Simulation summary

Ca5Si3 (space group I4/mcm), (112) surface, ending in half a plane of Ca over Ca by r²SCAN => outward relaxation of surface Ca atoms relative to the slab center -0.29 Å
RhPS (space group Pca21), (010) surface, ending in S over Rh by r²SCAN => outward relaxation of surface S atoms relative to the slab center 0.04 Å
IrP3O9 (space group P-1), (001) surface, ending in half a plane of Ir over O by r²SCAN => outward relaxation of surface Ir atoms relative to the slab center -0.47 Å
YGaO3 (space group C2/c), (110) surface, ending in O over Y by r²SCAN => outward relaxation of surface O atoms relative to the slab center -0.04 Å
monoclinic Ca$_4$SiN$_4$(10-1) surface (space group #14), terminated by Si over N by r²SCAN => outward relaxation of surface Si atoms relative to the slab center -0.47 Å
rhombohedral GaAlF$_6$(11-20) surface (space group #148), terminated by a half layer of F over a half layer of F and F by r²SCAN => outward relaxation of surface F atoms relative to the slab center -0.22 Å
Nb2PS10 (space group P21212), (021) surface, ending in P over S, S and 8 S by r²SCAN+rVV10 => outward relaxation of surface P atoms relative to the slab center -0.01 Å
orthorhombic Mg(OH)F(001) surface (space group #62), terminated by H over a half layer of F, O and 2 Mg by r²SCAN => outward relaxation of surface H atoms relative to the slab center -0.01 Å
hexagonal Zr$_3$C$_2$S(10-10) surface (space group #194), terminated by 0.5 S (out of ZrS) over Zr (out of ZrC), C (out of ZrC), ZrS$_{0.5}$ (out of ZrS) and ZrC by r²SCAN => outward relaxation of surface S atoms relative to the slab center 0.04 Å
tetragonal Ru$_4$Al$_3$B$_2$(110) surface (space group #123), terminated by B over RuAl$_2$ by r²SCAN => outward relaxation of surface B atoms relative to the slab center -0.21 Å
orthorhombic Ba$_3$O(010) surface (space group #67), terminated by a half layer of Ba over Ba and O by r²SCAN+rVV10 => outward relaxation of surface Ba atoms relative to the slab center -0.11 Å
monoclinic Ba$_5$SrO$_6$(010) surface (space group #12), terminated by Ba$_2$O$_2$ over BaSrO$_2$ by r²SCAN => outward relaxation of surface O atoms relative to the slab center -0.26 Å, outward relaxation of surface Ba atoms relative to the slab center -0.05 Å